Simulation summary

GGA-PBEsol predicts that Lu3ZrTe4 (Pm-3m) has a density of states within about 0.2 eV of the Fermi level of 0.779 states/eV per atom.
optB86b-vdW gives millerite (NiS) (R3m) a density of states within about 0.2 eV of the Fermi level of 0.507 states/eV per atom.
GGA-PBEsol gives tetragonal Na2MnNiO4 (I-4m2, tetragonal) (-0.8% (100) biaxial strain) a density of states within about 0.2 eV of the Fermi level of 0.266 states/eV per atom, a spin polarisation near the Fermi level of 24.58 %, a largest spin moment on one atom of 3.270 μB, an energy relative to the unstrained cell of 1.148 meV/atom and a mean in-plane stress, positive in tension of -2.087 GPa.
rev-vdW-DF2 predicts that orthorhombic Ta2Nb3C2N3 (Amm2, orthorhombic) (+3.6% (001) biaxial strain) has a density of states within about 0.2 eV of the Fermi level of 0.523 states/eV per atom.
PW91 gives rhombohedral Fe2Co3Mn3 (R-3m, rhombohedral) a density of states within about 0.2 eV of the Fermi level of 1.247 states/eV per atom, a spin polarisation near the Fermi level of 30.76 % and a largest spin moment on one atom of 2.547 μB.
GGA-PBE gives V2RuFe (P4/mmm) (+0.8% biaxial strain in the (100) plane) a density of states within about 0.2 eV of the Fermi level of 1.172 states/eV per atom, a spin polarisation near the Fermi level of 42.80 % and a largest spin moment on one atom of 1.408 μB.
SCAN predicts that trigonal BiNb2PS4 (P-3m1, trigonal) has a density of states within about 0.2 eV of the Fermi level of 0.284 states/eV per atom.
r²SCAN predicts that tetragonal iridium dioxide (P42/mnm, tetragonal) has a density of states within about 0.2 eV of the Fermi level of 0.478 states/eV per atom.
GGA-PBEsol gives fluorite-type CoSi2 (Fm-3m) (+1.6% biaxial strain in the (001) plane) a density of states within about 0.2 eV of the Fermi level of 0.346 states/eV per atom, a mean Fermi velocity of 7.344 10⁵ m/s, an energy relative to the unstrained cell of 4.224 meV/atom and a mean in-plane stress, positive in tension of 3.442 GPa.
r²SCAN gives monoclinic WGeSi (Cm, monoclinic) a density of states within about 0.2 eV of the Fermi level of 0.108 states/eV per atom.
r²SCAN gives tetragonal PtFe4 (I4/mmm, tetragonal) a density of states within about 0.2 eV of the Fermi level of 0.658 states/eV per atom, a spin polarisation near the Fermi level of -62.63 % and a largest spin moment on one atom of 3.080 μB.
r²SCAN gives tetragonal YCoGa5 (P4/mmm, tetragonal) (pressurized to 1.5 GPa) a density of states within about 0.2 eV of the Fermi level of 0.246 states/eV per atom.
GGA-PBE predicts that hexagonal Pd2Co2GeSi (P-6m2, hexagonal) (same cell size and shape as Pd2Ir2GeSi) has a density of states within about 0.2 eV of the Fermi level of 0.719 states/eV per atom, a spin polarisation near the Fermi level of -50.81 % and a largest spin moment on one atom of 1.394 μB.
LAK gives hexagonal Pt2Ni2GeSi (P-6m2, hexagonal) a density of states within about 0.2 eV of the Fermi level of 0.554 states/eV per atom.
DFT-LDA predicts that tetragonal CeLaCo2Si2 (P4mm, tetragonal) (remark: doubtful) has a density of states within about 0.2 eV of the Fermi level of 1.806 states/eV per atom.
GGA-PBE gives rhombohedral Mo2RhNiAl4 (R-3m, rhombohedral) (pressurized to 8 GPa) a density of states within about 0.2 eV of the Fermi level of 1.060 states/eV per atom.
optB88-vdW predicts that delta′-NbN (P63/mmc) (+2% uniaxial strain along [0001], other dimensions held) has a density of states within about 0.2 eV of the Fermi level of 0.199 states/eV per atom, a mean Fermi velocity of 3.989 10⁵ m/s, an energy relative to the unstrained cell of 8.105 meV/atom and a uniaxial stress, positive in tension of 11.91 GPa.
DFT-LDA gives orthorhombic PtSn4 (Ccce, orthorhombic) (+0.75% (001) biaxial strain) a density of states within about 0.2 eV of the Fermi level of 0.330 states/eV per atom, an energy relative to the unstrained cell of 0.946 meV/atom and a mean in-plane stress, positive in tension of 0.979 GPa.
revPBE gives B2 WMo (Pm-3m, cubic) (pressurized to 6 GPa) a density of states within about 0.2 eV of the Fermi level of 0.503 states/eV per atom and a mean Fermi velocity of 6.542 10⁵ m/s.
DFT-LDA predicts that hexagonal LiCu2 (P6/mmm, hexagonal) has a density of states within about 0.2 eV of the Fermi level of 0.280 states/eV per atom and a mean Fermi velocity of 9.836 10⁵ m/s.
GGA-PBEsol predicts that orthorhombic TaTiSiGe (Pmm2, orthorhombic) has a density of states within about 0.2 eV of the Fermi level of 0.559 states/eV per atom and a mean Fermi velocity of 4.948 10⁵ m/s.
GGA-PBEsol predicts that VGa3 (Pm-3n) (at 20 GPa) (remark: not the ground state; doubtful) has a density of states within about 0.2 eV of the Fermi level of 0.776 states/eV per atom, a spin polarisation near the Fermi level of 57.47 % and a largest spin moment on one atom of 0.353 μB.
r²SCAN gives PtCoNi2Si4 (Pm) (on the lattice of PtPdNi2Si4) a density of states within about 0.2 eV of the Fermi level of 0.278 states/eV per atom.
GGA-PBEsol gives C15 ZrMo2 (Fd-3m) a density of states within about 0.2 eV of the Fermi level of 0.558 states/eV per atom.
GGA-PBEsol predicts that tetragonal Ti2NbN3 (I4/mmm, tetragonal) (+2.25% equibiaxial strain in (001), other strain components zero) has a density of states within about 0.2 eV of the Fermi level of 0.453 states/eV per atom, an energy relative to the unstrained cell of 22.43 meV/atom and a mean in-plane stress, positive in tension of 15.54 GPa.
GGA-PBE gives CeLaRu4 (F-43m) (at 12 GPa) (remark: doubtful) a density of states within about 0.2 eV of the Fermi level of 0.896 states/eV per atom.
GGA-PBE gives hexagonal NbPBr (P-6m2, hexagonal) (remark: doubtful) a density of states within about 0.2 eV of the Fermi level of 0.396 states/eV per atom.
r2SCAN+SOC gives MoPt9 (P-6m2) a density of states within about 0.2 eV of the Fermi level of 1.236 states/eV per atom.
SCAN gives CoPt2Fe (R-3m) a density of states within about 0.2 eV of the Fermi level of 0.817 states/eV per atom, a mean Fermi velocity of 4.108 10⁵ m/s, a spin polarisation near the Fermi level of -59.83 % and a largest spin moment on one atom of 3.077 μB.
GGA-PBE predicts that hexagonal Pt4Ge3Si3 (P-6m2, hexagonal) (same cell size and shape as Pt4Sn3Si3) has a density of states within about 0.2 eV of the Fermi level of 0.418 states/eV per atom.
GGA-PBEsol predicts that trigonal Ta2WMo2C5 (P3m1, trigonal) (+3% (0001) biaxial strain) has a density of states within about 0.2 eV of the Fermi level of 0.424 states/eV per atom, an energy relative to the unstrained cell of 40.48 meV/atom and a mean in-plane stress, positive in tension of 20.20 GPa.
rev-vdW-DF2 predicts that NbSTe (P-6m2) has a density of states within about 0.2 eV of the Fermi level of 1.199 states/eV per atom.